Computed values

- amorphous TeO2, reaction Te-O + HF → Te-F + H-O of one molecule with one Te-O bond, at one 1.99 Å bond picked as typical, with the attacked Te bonded to 4 O, and the leaving O to 2 Te at an angle of 126° to the bond, in the product: r²SCAN+rVV10 (remark: a learned potential made the glass; other bonds change too; the molecule splits at another bond first; the attacked bond doesn't fully break) net Bader charge of the tellurium atom under attack 2.42 e, net atomic charge of the leaving O from Bader analysis -1.21 e, Bader charge of the fluorine from the molecule -0.76 e, Bader effective charge of the H atom that undergoes transfer 0.66 e